Computed values

According to r2SCAN+rVV10, Heusler MnNi₂Sn [Fm3̄m] has an electronic density of states near the Fermi level (within about 0.2 eV) of 0.519 states/eV per atom, a Fermi velocity averaged over the Fermi surface of 5.683 10⁵ m/s, a spin polarization near the Fermi level of -25.07 % and a highest spin moment of any atom of 3.823 μB.

According to r²SCAN, hcp ruthenium (remark: doubtful) has an electronic density of states near the Fermi level (within about 0.2 eV) of 0.757 states/eV per atom.

At the WC level, face-centered cubic iridium shows an electronic density of states near the Fermi level (within about 0.2 eV) of 0.896 states/eV per atom and a Fermi velocity averaged over the Fermi surface of 8.020 10⁵ m/s.

According to rVV10, WHfSe2Te2 [P-6m2] (+2% uniaxial strain along [11-20]) has an electronic density of states near the Fermi level (within about 0.2 eV) of 0.338 states/eV per atom.

At the GGA-PBEsol level, simple cubic tin (at 2 GPa) shows an electronic density of states near the Fermi level (within about 0.2 eV) of 0.534 states/eV per atom and a Fermi velocity averaged over the Fermi surface of 13.55 10⁵ m/s.

According to GGA-PBEsol, hcp La [P63/mmc] has an electronic density of states near the Fermi level (within about 0.2 eV) of 1.832 states/eV per atom and a Fermi velocity averaged over the Fermi surface of 3.403 10⁵ m/s.

According to WC, Ti₄C₃N [R3̄m] ((0001) plane strained biaxially by -2.25%, remaining dimensions unchanged) has an electronic density of states near the Fermi level (within about 0.2 eV) of 0.217 states/eV per atom.

At the DFT-LDA level, PbGe2C [P3m1] shows an electronic density of states near the Fermi level (within about 0.2 eV) of 0.469 states/eV per atom.

According to GGA-PBEsol, L21 TiNi₂Ga has an electronic density of states near the Fermi level (within about 0.2 eV) of 0.830 states/eV per atom and a Fermi velocity averaged over the Fermi surface of 2.867 10⁵ m/s.

According to optB88-vdW, CdCoTe₂ [R3m] (remark: not the ground state) has an electronic density of states near the Fermi level (within about 0.2 eV) of 0.721 states/eV per atom, a Fermi velocity averaged over the Fermi surface of 2.909 10⁵ m/s, a spin polarization near the Fermi level of -21.47 % and a highest spin moment of any atom of 1.614 μB.

According to PW91, GaAlBi₂ [P3m1] ([0001] axis strained uniaxially by -4.5%) has an electronic density of states near the Fermi level (within about 0.2 eV) of 0.061 states/eV per atom.

At the GGA-PBEsol level, vanadyl molybdate (VMoO₅) [I4mm] shows an electronic density of states near the Fermi level (within about 0.2 eV) of 0.290 states/eV per atom.